DFT results

Task: estimate the DFT (PBEsol) result for AgPd2Hg (Fm-3m).
Answer: E_f -0.2 eV/atom

Task: estimate the r2SCAN meta-GGA result for AgHg2InS4 (Pmn21).
Answer: E_f -0.4 eV/atom